Calculated properties

Calculations on Hf-site Zr in m-hafnium oxide (total spin moment of 0 μB in the 0 charge state and 1 μB in the -1 charge state) with r2SCAN (remark: one charge would lose its carrier to a band; such energies were too low in their lab check) yield a vertical photoionization energy (electron release from charge -1) of 0.46 eV.